{"formula": "Cu2GeS3", "sg": "Imm2", "xc": "r2SCAN", "wavenumber of the lowest-lying optical phonon at the Brillouin zone centre (negative if imaginary) [cm-1]": 68.54}
{"formula": "MgCdSn2P4", "sg": "I-4", "xc": "PET-OMat-S+D3(BJ) (machine-learned potential)", "wavenumber of the lowest-lying optical phonon at the Brillouin zone centre (negative if imaginary) [cm-1]": 65.45}
{"formula": "Sc2InAl2N5", "sg": "R3m", "xc": "r2SCAN+D3(BJ)", "wavenumber of the lowest-lying optical phonon at the Brillouin zone centre (negative if imaginary) [cm-1]": 110.2, "average high-frequency dielectric constant": 7.307, "n_avg (long-wavelength limit, mean over directions)": 2.703, "linear birefringence (e-ray index minus o-ray index)": -0.042}
{"formula": "AlB2P3", "sg": "P3m1", "case": "-0.75% uniaxial strain along [0001]", "xc": "r2SCAN", "wavenumber of the lowest-lying optical phonon at the Brillouin zone centre (negative if imaginary) [cm-1]": 122.3}
{"formula": "B4P2AsSb", "sg": "R3m", "xc": "r2SCAN", "wavenumber of the lowest-lying optical phonon at the Brillouin zone centre (negative if imaginary) [cm-1]": 98.51, "lattice thermal conductivity at room temperature, averaged over x, y and z [W/(m·K)]": 169.2, "phonon thermal conductivity κph in the plane normal to c at room temperature [W/(m·K)]": 218.4, "lattice thermal conductivity (κxx + κyy + κzz)/3 at room temperature with one isotope per element [W/(m·K)]": 197.5}
{"formula": "kotulskite (PdTe)", "case": "-0.5% biaxial strain in the (0001) plane", "xc": "N12", "wavenumber of the lowest-lying optical phonon at the Brillouin zone centre (negative if imaginary) [cm-1]": 82.54}
{"formula": "Ba2AuIn3", "sg": "Cm", "case": "+1.5% biaxial strain in the (001) plane", "xc": "r2SCAN", "wavenumber of the lowest-lying optical phonon at the Brillouin zone centre (negative if imaginary) [cm-1]": 27.90}
{"formula": "RbK2Cl3", "sg": "P-3m1", "xc": "PBEsol", "wavenumber of the lowest-lying optical phonon at the Brillouin zone centre (negative if imaginary) [cm-1]": 62.74}
{"formula": "Al4AsSbBi2", "sg": "P2/m", "xc": "PET-MAD-S 1.6 (machine-learned potential)", "wavenumber of the lowest-lying optical phonon at the Brillouin zone centre (negative if imaginary) [cm-1]": 29.92}
{"formula": "YRu2GeAs", "sg": "I4mm", "xc": "r2SCAN", "wavenumber of the lowest-lying optical phonon at the Brillouin zone centre (negative if imaginary) [cm-1]": 120.1}
{"formula": "TaIrCo4", "sg": "F-43m", "xc": "r2SCAN", "wavenumber of the lowest-lying optical phonon at the Brillouin zone centre (negative if imaginary) [cm-1]": 116.6}
{"formula": "NaLi2YSb2", "sg": "P-3m1", "xc": "MACE-MPA-0 (machine-learned potential)", "wavenumber of the lowest-lying optical phonon at the Brillouin zone centre (negative if imaginary) [cm-1]": 86.99}
{"formula": "chalcopyrite AgAlTe2", "case": "-1.6% uniaxial strain along [110]", "xc": "r2SCAN", "wavenumber of the lowest-lying optical phonon at the Brillouin zone centre (negative if imaginary) [cm-1]": 31.50, "average high-frequency dielectric constant": 7.609, "n_avg (long-wavelength limit, mean over directions)": 2.758}
{"formula": "Ba2LaTaO6", "sg": "R-3", "xc": "PBEsol", "wavenumber of the lowest-lying optical phonon at the Brillouin zone centre (negative if imaginary) [cm-1]": 31.58}
{"formula": "L12 Fe3Ga", "xc": "PET-OMat-S (machine-learned potential)", "wavenumber of the lowest-lying optical phonon at the Brillouin zone centre (negative if imaginary) [cm-1]": 180.9}
{"formula": "Nb2Ni", "sg": "I4/mcm", "xc": "r2SCAN", "wavenumber of the lowest-lying optical phonon at the Brillouin zone centre (negative if imaginary) [cm-1]": 87.72}
{"formula": "MgHf2In", "sg": "Fm-3m", "xc": "PET-OMAD-S (machine-learned potential)", "wavenumber of the lowest-lying optical phonon at the Brillouin zone centre (negative if imaginary) [cm-1]": 108.1}
{"formula": "PdAg2", "sg": "P-3m1", "case": "on the lattice of PdZn2", "xc": "LDA", "wavenumber of the lowest-lying optical phonon at the Brillouin zone centre (negative if imaginary) [cm-1]": 129.5}
{"formula": "Ga5N3Sb2", "sg": "R3m", "xc": "r2SCAN", "wavenumber of the lowest-lying optical phonon at the Brillouin zone centre (negative if imaginary) [cm-1]": -29.01}
{"formula": "TiIrGe", "sg": "P-6m2", "xc": "HSE06", "wavenumber of the lowest-lying optical phonon at the Brillouin zone centre (negative if imaginary) [cm-1]": 113.9}
{"formula": "In3Ga2As4Sb", "sg": "R3m", "xc": "BEEF-vdW", "wavenumber of the lowest-lying optical phonon at the Brillouin zone centre (negative if imaginary) [cm-1]": 29.86}
{"formula": "MgCd4SSe4", "sg": "R3m", "case": "on the lattice of MgZn4SSe4", "xc": "r2SCAN", "wavenumber of the lowest-lying optical phonon at the Brillouin zone centre (negative if imaginary) [cm-1]": -30.54}
{"formula": "TiMoGe2Si2", "sg": "Amm2", "xc": "HSE06", "wavenumber of the lowest-lying optical phonon at the Brillouin zone centre (negative if imaginary) [cm-1]": 140.2}
{"formula": "TaWRu", "sg": "Amm2", "xc": "PBEsol", "wavenumber of the lowest-lying optical phonon at the Brillouin zone centre (negative if imaginary) [cm-1]": 93.73, "λep": 1.087, "electronic mean free path ℓ at room temperature [nm]": 2.328}
{"formula": "Ag2Ga2STe3", "sg": "C2", "case": "at 3 GPa", "xc": "PBEsol", "wavenumber of the lowest-lying optical phonon at the Brillouin zone centre (negative if imaginary) [cm-1]": 31.46}
{"formula": "MoZn5", "sg": "Cmmm", "xc": "HSE06", "wavenumber of the lowest-lying optical phonon at the Brillouin zone centre (negative if imaginary) [cm-1]": 111.9}
{"formula": "LaCuSi", "sg": "P6_3/mmc", "case": "-4.5% uniaxial strain along [11-20]", "xc": "PBEsol", "wavenumber of the lowest-lying optical phonon at the Brillouin zone centre (negative if imaginary) [cm-1]": 74.80}
{"formula": "Zr2Co2Ag", "sg": "Immm", "xc": "HSEsol", "wavenumber of the lowest-lying optical phonon at the Brillouin zone centre (negative if imaginary) [cm-1]": 109.7}
{"formula": "K2NaLiZn2Se4", "sg": "C222", "case": "on the lattice of K2NaLiZn2Te4", "xc": "r2SCAN", "wavenumber of the lowest-lying optical phonon at the Brillouin zone centre (negative if imaginary) [cm-1]": -31.17, "average high-frequency dielectric constant": 4.456, "n_avg (long-wavelength limit, mean over directions)": 2.111}
{"formula": "Si4C3Ge", "sg": "Pmm2", "case": "+2% biaxial strain in the (001) plane, other dimensions held", "xc": "r2SCAN", "wavenumber of the lowest-lying optical phonon at the Brillouin zone centre (negative if imaginary) [cm-1]": 152.2}
{"formula": "Te2Se", "sg": "P6_3mc", "xc": "PET-OMat-S+D3(BJ) (machine-learned potential)", "wavenumber of the lowest-lying optical phonon at the Brillouin zone centre (negative if imaginary) [cm-1]": 23.80}
{"formula": "Sn5C3", "sg": "R3m", "xc": "PBEsol", "wavenumber of the lowest-lying optical phonon at the Brillouin zone centre (negative if imaginary) [cm-1]": 24.67}